First-principles data

SevenNet-0 (machine-learned potential) predicts that TiMoCN (space group R3m) has a B_0 of 260 GPa.